Simulation summary

Crystal  Space group  Case  Method  Remark  Result  observed
ErAG (erbium aluminum garnet)  -  -  r2SCAN  -  longitudinal wave velocity v_l 7.34 km/s; transverse speed of sound 4.24 km/s; Θ_D 638 K  Debye temperature 630 K
zinc blende aluminum arsenide  F4̄3m, No. 216  single point on the r2SCAN geometry  G0W0 and the Wannier-Mott model, for the lowest exciton, which may be dark or indirect  estimated for the indirect exciton, with the direct one at 3.17 eV, and with the binding by the Wannier–Mott model  computed optical band gap 2.43 eV  band gap 2.13 eV (zincblende, 300 K)